1. hexagonal CrGe<sub>3</sub>Sm (space group P6<sub>3</sub>/mmc): PBEsol density 7.855 g/cm³, mean distance to the nearest neighbour 2.567 Å, lattice constant a 6.056 Å, lattice constant c 5.595 Å, mean distance from the Sm site to its 12 nearest neighbours 3.103 Å
2. triclinic Hf<sub>3</sub>S<sub>4</sub>Se<sub>2</sub> (space group P-1): r2SCAN+D3(BJ) density 6.509 g/cm³, mean distance to the nearest neighbour 2.559 Å, lattice constant a 6.338 Å, lattice constant b 6.339 Å, lattice constant c 7.012 Å, mean distance from the Hf site to its 6 nearest neighbours 2.577 Å